Simulation summary

- (100) YbAu2Si2 surface (I4/mmm), 10.6 Å film: SG4 (remark: doubtful: it includes the strain energy of another functional's geometry) E_surf 1.20 J/m^2
- (001) La8Al2Ge surface (C2/m), 20.1 Å film: HSE06 hybrid DFT (remark: doubtful: it includes the strain energy of another functional's geometry) E_surf 0.84 J/m^2
- (11-20) Pb2O3 surface (R-3), 11.5 Å film: optPBE-vdW (remark: doubtful: it includes the strain energy of another functional's geometry) E_surf 0.66 J/m^2
- (100) RaPo3 surface (P4/mbm), 8.2 Å film: r2SCAN+SOC (remark: doubtful: it includes the strain energy of another functional's geometry) E_surf 0.22 J/m^2
- (001) CaCo4As2 surface (P42/mnm), 9.0 Å film: HSE06 hybrid DFT (remark: doubtful: it includes the strain energy of another functional's geometry) E_surf 0.98 J/m^2
- (101) Nb4NiAs surface (P4/mcc), 3.9 Å film: MACE-MPA-0 (machine-learned potential) E_surf 1.84 J/m^2
- Pb4SnS2Se3 (Cm), (010) surface, 8.5 Å film: HSE06 hybrid DFT E_surf 0.19 J/m^2
- (001) GdRu2B2 surface (Fddd), 9.7 Å film: HSE06 hybrid DFT (remark: doubtful: it includes the strain energy of another functional's geometry) E_surf 2.20 J/m^2
- GaAl2P3 (Cmc21), (110) surface, 7.6 Å film: HSE06 hybrid DFT E_surf 0.86 J/m^2
- (100) La2Rh2Pd surface (Immm), 9.1 Å film: r2SCAN+SOC (remark: doubtful: it includes the strain energy of another functional's geometry) E_surf 1.18 J/m^2
- (100) CaIrSn3 surface (I4mm), 9.5 Å film: DFT-LDA (remark: doubtful: it includes the strain energy of another functional's geometry) E_surf 0.84 J/m^2
- (001) TiSe2 surface (Fd-3m), 10.0 Å film: r2SCAN+SOC (remark: doubtful: it includes the strain energy of another functional's geometry) E_surf 0.39 J/m^2